With PBEsol, we obtain for Tl<sub>6</sub>Co<sub>5</sub>Mn in Cmmm, orthorhombic an enthalpy of formation of 0.57 eV atom⁻¹.
Calculations on Al<sub>5</sub>PtCo<sub>4</sub> in P4/mmm, tetragonal with PBEsol yield an enthalpy of formation of -0.69 eV atom⁻¹.
With PET-MAD-S 1.6 (machine-learned potential), we obtain for Al<sub>4</sub>InBP<sub>6</sub> in Cm, monoclinic an enthalpy of formation of -0.47 eV atom⁻¹.
Calculations on Rh3Ni in P63/mmc with PBEsol (remark: doubtful) yield an enthalpy of formation of 0.07 eV atom⁻¹.
With PET-OMat-S+D3(BJ) (machine-learned potential), we obtain for As<sub>4</sub>Se<sub>5</sub> in P2<sub>1</sub>/m, monoclinic an enthalpy of formation of -0.04 eV atom⁻¹.
Calculations on NiGe<sub>2</sub> in C2/m, monoclinic with PET-OMat-S (machine-learned potential) yield an enthalpy of formation of -0.12 eV atom⁻¹.
With r²SCAN+rVV10, we obtain for NiCaF<sub>6</sub> in R-3, rhombohedral (remark: doubtful: it includes the strain energy of another functional's geometry) an enthalpy of formation of -2.68 eV atom⁻¹.
Calculations on CuZrMg<sub>2</sub> in I4/mmm, tetragonal with r²SCAN yield an enthalpy of formation of -0.09 eV atom⁻¹.
With r²SCAN, we obtain for PbFeGe in P4<sub>2</sub>/mcm, tetragonal an enthalpy of formation of 0.32 eV atom⁻¹.
Calculations on Pt<sub>4</sub>Co<sub>2</sub>Ru<sub>2</sub>Fe in Cm, monoclinic with r²SCAN yield an enthalpy of formation of -0.04 eV atom⁻¹.
Calculations on Mn<sub>2</sub>Ti<sub>7</sub> in C2/m, monoclinic with OFR2 yield an enthalpy of formation of -0.14 eV atom⁻¹.
Measurements on HfO2 (phase not stated) find a formation enthalpy of -271.5 kcal/mol (298 K). With HSE06, we obtain for anatase HfO<sub>2</sub> in I4<sub>1</sub>/amd, tetragonal (remark: doubtful: it includes the strain energy of another functional's geometry) an enthalpy of formation of -3.75 eV atom⁻¹.
Calculations on Au<sub>4</sub>AgCu<sub>3</sub>Hf<sub>4</sub>Mg<sub>4</sub> in P-43m, cubic with PET-MAD-S 1.6 (machine-learned potential) yield an enthalpy of formation of -0.34 eV atom⁻¹.
Calculations on Ti<sub>2</sub>ZrHfAs<sub>2</sub> in Cmcm, orthorhombic with HSE06 (remark: doubtful: it includes the strain energy of another functional's geometry) yield an enthalpy of formation of -1.08 eV atom⁻¹.
With HSE06, we obtain for Pd5Zn in C2/m an enthalpy of formation of -0.32 eV atom⁻¹.
With PBEsol, we obtain for Rh<sub>4</sub>VMg<sub>3</sub> in R-3m, rhombohedral an enthalpy of formation of -0.46 eV atom⁻¹.
Calculations on ScTiCu2 in P4/mmm with PBEsol yield an enthalpy of formation of -0.14 eV atom⁻¹.
With HSE06, we obtain for Ba2UMnS6 in Fm-3m (remark: doubtful: it includes the strain energy of another functional's geometry) an enthalpy of formation of -1.73 eV atom⁻¹.
With rVV10, we obtain for RhPdIn2 in Pm-3m an enthalpy of formation of -0.39 eV atom⁻¹.
Calculations on AlRu<sub>5</sub>Mo<sub>4</sub> in P4/mmm, tetragonal with vdW-DF-cx (remark: doubtful: it includes the strain energy of another functional's geometry) yield an enthalpy of formation of -0.06 eV atom⁻¹.
With AM05, we obtain for Ag<sub>3</sub>PdSc<sub>4</sub> in P4/mmm, tetragonal (remark: doubtful: it includes the strain energy of another functional's geometry) an enthalpy of formation of -0.44 eV atom⁻¹.
Calculations on GaInZn<sub>8</sub>Ti<sub>10</sub> in I4/mmm, tetragonal with PET-MAD-S 1.6 (machine-learned potential) yield an enthalpy of formation of -0.26 eV atom⁻¹.
Calculations on HgCdMgS<sub>3</sub> in C222<sub>1</sub>, orthorhombic with WC (remark: doubtful: it includes the strain energy of another functional's geometry) yield an enthalpy of formation of -0.73 eV atom⁻¹.
Calculations on Ti<sub>2</sub>FeSi<sub>2</sub> in C2/m, monoclinic with AM05 (remark: doubtful: it includes the strain energy of another functional's geometry) yield an enthalpy of formation of -0.82 eV atom⁻¹.